Within the Boltzmann equation for a metal (on r2SCAN's electron-phonon coupling, with PBEsol's spin-orbit correction), Ta4Ni2N (Fd-3m) is found to have a r2SCAN electron mean free path at 300 K, including any spin-orbit correction of 2.3 nm, a phonon-limited electrical resistivity at 300 K (r2SCAN, including any spin-orbit correction) of 126.84 μΩ·cm, a r2SCAN resistivity of a square wire of width 8 nm at 300 K, including any spin-orbit correction of 151.0 μΩ·cm, an electron momentum relaxation time at 300 K (Drude model) of 9.3 fs, a resistivity anisotropy ρ_max/ρ_min (r2SCAN, with any spin-orbit correction) of 1.00 and a r2SCAN electron-phonon resistivity at 300 K in the lowest-resistivity direction, including any SOC correction of 126.84 μΩ·cm.
Zr2MoSi2 (P4/mbm, tetragonal) was studied in phonons alone in r2SCAN, at 300 K, where its r2SCAN electron mean free path at 300 K, including any spin-orbit correction equals 9.0 nm and its phonon-limited electrical resistivity at 300 K (r2SCAN, including any spin-orbit correction) equals 42.74 μΩ·cm.